* CaHf2Ir2 (space group Fmmm): LDA density of states within about 0.4 eV of the Fermi level 0.610 states/eV per atom
* Ta₄InC₂P (space group P6̄m2, hexagonal), neutral V_Ta defect (site 2 of 2), supercell of 32 atoms: WC density of states within about 0.4 eV of the Fermi level 0.343 states/eV per atom
* A15 V₃Ge, Be_Ge defect, 1 in every 8 substituted: HISS density of states within about 0.4 eV of the Fermi level 0.850 states/eV per atom
* Pt₃In₇ (space group Im3̄m, cubic), Bi_In defect (4-fold site), 1 in every 28 substituted: r2SCAN density of states within about 0.4 eV of the Fermi level 0.237 states/eV per atom
* Ru3PtAl4 (space group Pmmm), Ge substituting for Al (next to 6 Al, 2 Pt and 6 Ru), 1 in 16: HSE06 density of states within about 0.4 eV of the Fermi level 0.234 states/eV per atom
* Pd₅SnGe (space group P4/mmm, tetragonal), Mg_Sn defect, 1 in every 4 substituted: r2SCAN+SOC density of states within about 0.4 eV of the Fermi level 0.231 states/eV per atom
* Ti₆CuZn (space group P4/mmm, tetragonal), neutral V_Ti defect (next to 2 Cu, 8 Ti and 2 Zn), supercell of 32 atoms: HSE06 (remark: doubtful: the average over energy may be far from the value at the Fermi level itself, and can even change the other way) density of states within about 0.4 eV of the Fermi level 0.872 states/eV per atom
* BaMg2Ag4Zn (space group R-3m), Li substituting for Ag (13-fold site), 1 in 16: r2SCAN density of states within about 0.4 eV of the Fermi level 0.422 states/eV per atom
* Mn₂PtGe (space group P4/mmm, tetragonal), In_Ge defect, 1 in every 8 substituted: PBEsol density of states within about 0.4 eV of the Fermi level 0.708 states/eV per atom, spin polarisation near the Fermi level -14.71 %, net spin moment of the cell 41.42 μB, largest spin moment on one atom 2.735 μB
* AlB2-type CrB₂, Sn_Cr defect, 1 in every 8 substituted: optPBE-vdW density of states within about 0.4 eV of the Fermi level 0.555 states/eV per atom, spin polarisation near the Fermi level 40.26 %, net spin moment of the cell 11.93 μB, largest spin moment on one atom 1.951 μB
* MoWIn2O8 (space group P-1): BLYP density of states within about 0.4 eV of the Fermi level 0.274 states/eV per atom, spin polarisation near the Fermi level 35.74 %, largest spin moment on one atom 1.165 μB
* TaN (space group P6̄2m, hexagonal), La_Ta defect (6-fold site), 1 in every 18 substituted: HSE06 density of states within about 0.4 eV of the Fermi level 0.106 states/eV per atom
* BaRh₂Zn (space group R3̄m, rhombohedral), Ag_Rh defect, with 6.25% silver: HISS density of states within about 0.4 eV of the Fermi level 0.283 states/eV per atom
* YRhAl5 (space group P4/mmm): r2SCAN+rVV10+SOC (remark: doubtful) density of states within about 0.4 eV of the Fermi level 0.228 states/eV per atom
* TaCo2 (space group Fd-3m): HSE06 (remark: doubtful: the cell isn't fully relaxed) density of states within about 0.4 eV of the Fermi level 0.584 states/eV per atom, spin polarisation near the Fermi level -22.05 %, largest spin moment on one atom 2.257 μB
* Sc3TiIr4 (space group P4/mmm), neutral Ir vacancy (next to 6 Ir, 4 Sc and 4 Ti), 32-atom cell: r2SCAN density of states within about 0.4 eV of the Fermi level 0.454 states/eV per atom